{"compound": "AuGdSn", "space_group": "P63mc", "method": "DFT-PBEsol", "electronic DOS in a window of about ±0.2 eV centered on the Fermi energy [states/eV per atom]": 0.506, "spin polarization around the Fermi energy [%]": -59.58, "largest single-site spin moment (m_max) [Bohr magnetons]": 6.979}